Calculated properties

A Zn_{Ni} center in Co₂NiSi₆ in C2/m (sublattice concentration 1/4) was studied in r2SCAN meta-GGA, where its density of states within about 0.4 eV of the Fermi energy equals 0.184 states/eV per atom.
W₂MoSi₆ in Immm was studied in AM05, where its density of states within about 0.4 eV of the Fermi energy equals 0.132 states/eV per atom.
Within GGA-PBEsol, W₂RuIrO₈ in Cmm2 (remark: doubtful) is found to have a density of states within about 0.4 eV of the Fermi energy of 0.362 states/eV per atom.
A neutral Snᵢ center in ordered Sn₀.₂₅Si₀.₇₅ in R3̄m (supercell size: 32 atoms) was studied in AM05, where its density of states within about 0.4 eV of the Fermi energy equals 0.167 states/eV per atom.
An ultrathin sheet of ordered NbSe₀.₇₅S₁.₂₅ was studied in GFN1-xTB (tight binding), where its density of states within about 0.4 eV of the Fermi energy equals 0.975 states/eV per atom.
A W_{Mo} center in Cr3Si-type trimolybdenum silicide (x_W = 16.7%) was studied in GGA-PBEsol, where its density of states within about 0.4 eV of the Fermi energy equals 0.472 states/eV per atom.
NbTi7Si8 in Pmmm was studied in GGA-PBE, where its density of states within about 0.4 eV of the Fermi energy equals 0.625 states/eV per atom.
Within optB88-vdW, ZnSiAsSb in R3m is found to have a density of states within about 0.4 eV of the Fermi energy of 0.070 states/eV per atom.
P substituting for S (4-fold site) in AgTaS3 in Cmcm (16.7% P) was studied in GGA-PBEsol (remark: doubtful), where its density of states within about 0.4 eV of the Fermi energy equals 0.251 states/eV per atom.
Within GGA-PBE, a Cd_{Ga} center (4-fold site) in SrGa₄ in I4/mmm (x_Cd = 12.5%) is found to have a density of states within about 0.4 eV of the Fermi energy of 0.295 states/eV per atom.
Pb₂CGe in R3m was studied in GGA-PBEsol, where its density of states within about 0.4 eV of the Fermi energy equals 0.260 states/eV per atom.
Within GGA-PBEsol, a Co_{Au} center in Ni₇Au in Fm3̄m (sublattice concentration 1/4) is found to have a density of states within about 0.4 eV of the Fermi energy of 1.480 states/eV per atom and a highest spin moment of any atom of 1.801 μ_B.